orthorhombic FrMgAuS2 [Cmme]; r²SCAN+rVV10; density of states effective mass for electrons: 0.45 m_0; effective density of states at the conduction band edge at room temperature: 7.5e+18 cm⁻³; energy separation to the next conduction band: 0.52 eV; effective hole mass: 0.58 m_0; hole DOS effective mass: 1.6 m_0; VB effective density of states at room temperature: 4.9e+19 cm⁻³
orthorhombic CsZnAcF6 [Imma]; DFT-r2SCAN; density of states effective mass for electrons: 0.49 m_0; effective density of states at the conduction band edge at room temperature: 8.6e+18 cm⁻³; energy separation to the next conduction band: 1.62 eV; effective hole mass: 2.8 m_0; hole DOS effective mass: 6.7 m_0; VB effective density of states at room temperature: 4.4e+20 cm⁻³